Calculations on a (110)-oriented surface of Rb2KOCl in Cmcm (15.8 Å film) with optPBE-vdW yield a calculated electronic band gap of 0.55 eV.
Calculations on a sheet of V2Se in P4/nmm (3 layers) with rVV10 yield a calculated electronic band gap of 0.00 eV.